DFT results

anatase TiO2 with 4 Ti replaced by Te in a supercell of 8 formula units, P1, one SQS, σij = 0; r²SCAN+rVV10 (remark: not checked against measurements; the anatase cell is partly reconstructed; functionals give different forms of the anatase cell); average length of the bonds to tellurium 1.930 Å; ECoN(Te) 3.3; average length of the bonds to titanium 1.916 Å; ECoN(Ti) 5.1